## rutile TiO2 codoped with 2 Y_Ti and 2 F_O per 8 f.u., lowest-energy configuration found, relaxed to zero stress, space group P1, parent rutile axes with a ≤ b
LDA results
remark: not checked against measurements; the rutile cell is partly reconstructed
lattice constant a: 4.773 Å
lattice constant b: 4.834 Å
lattice constant c: 3.015 Å
volume per formula unit: 34.48 Å³
largest deviation of a cell angle from 90°: 7.3 degrees

## a-SiO2 (4.1 OH/nm²), reaction O-[C3H9Si]* + InMe3 → O-InMe2* + [C3H9Si]Me (InMe3 = trimethylindium) at a full inhibitor layer of (dimethylamino)trimethylsilane (bound by SiMe3(NMe2) + H* → SiC3H9* + C2H7N; 2.8 per nm²), less one molecule per cell,, supercell area of 1.45 nm²
HSE06-D3(BJ)//r²SCAN+rVV10 results
remark: not checked against measurements; one patch of a glass that a learned potential made; the slab has a lower form
transition-state energy (relative to the separated reactants): 1.60 eV
activation barrier (from the adsorbed state): 2.31 eV
reaction energy (from the separated reactants to the adsorbed products): -0.41 eV
reaction energy (from the separated reactants to the separated products): 0.24 eV